First-principles data

- GaAlP2 in I-42d: r2SCAN energy of formation -0.6 eV per atom
- tetragonal Ag$_2$HgO$_2$ in P4$_3$2$_1$2: r2SCAN bulk modulus 54 GPa